the gas-phase dissociative electron attachment e⁻ + SnH2(NH2) → SnH(NH2)⁻ + H / B2GP-PLYP-D3(BJ)//ωB97X-D3(BJ) (remark: not checked against measurements) / thermochemical threshold energy at 0 K 0.91 eV
gas-phase ion-pair formation e⁻ + ZnMe(NMe2) → ZnMe⁺ + NMe2⁻ + e⁻ / CCSD(T)//ωB97X-D3(BJ) (remark: not checked against measurements) / thermochemical threshold energy at 0 K 9.92 eV
the gas-phase dissociative ionization e⁻ + GaBr3(C2H4) → GaBr2(C2H4) + Br⁺ + 2 e⁻ / CCSD(T)//ωB97X-D3(BJ) (remark: not checked against measurements) / thermochemical threshold energy at 0 K 15.19 eV
the gas-phase dissociative ionization e⁻ + Si(SiH3)Cl → SiCl⁺ + SiH3 + 2 e⁻ / B2GP-PLYP-D3(BJ)//ωB97X-D3(BJ) (remark: not checked against measurements) / thermochemical threshold energy at 0 K 9.66 eV
gas-phase electron-impact dissociative ionization e + SiHI → SiI⁺ + H + 2e / PBE0-D3(BJ)//ωB97X-D3(BJ) (remark: not checked against measurements) / thermochemical threshold energy at 0 K 10.22 eV
formation of the ZnF⁺/H⁻ ion pair in electron collisions with free ZnHF molecules / ωB97M-V//ωB97X-D3(BJ) (remark: not checked against measurements) / thermochemical threshold energy at 0 K 12.11 eV
the gas-phase dissociative ionization e⁻ + ZrBr2 → ZrBr⁺ + Br + 2 e⁻ / ωB97M-V//ωB97X-D3(BJ) (remark: not checked against measurements) / thermochemical threshold energy at 0 K 11.11 eV
gas-phase dissociative electron attachment e⁻ + InMe2(NC4H8) → InMe2 + NC4H8⁻, ligand: pyrrolidino / ωB97M-V//ωB97X-D3(BJ) (remark: not checked against measurements) / thermochemical threshold energy at 0 K 2.15 eV
gas-phase dissociative ionization e⁻ + tBu → CMe2⁺ + CH3 + 2 e⁻, parent molecule: tert-butyl radical / r2SCAN-D4//ωB97X-D3(BJ) (remark: not checked against measurements) / thermochemical threshold energy at 0 K 11.28 eV
gas-phase reaction e + TaHCl4 → TaCl4 + H⁺ + 2e / ωB97M-V//ωB97X-D3(BJ) (remark: not checked against measurements) / thermochemical threshold energy at 0 K 15.84 eV
dissociation of an isolated SnOI molecule into SnO and I⁻ upon capture of a free electron / ωB97M-V//ωB97X-D3(BJ) (remark: not checked against measurements) / thermochemical threshold energy at 0 K -2.17 eV
the gas-phase dissociative electron attachment e⁻ + MoO2Cl(OMe) → MoO2Cl + OCH3⁻ / ωB97M-V//ωB97X-D3(BJ) (remark: not checked against measurements) / thermochemical threshold energy at 0 K 2.58 eV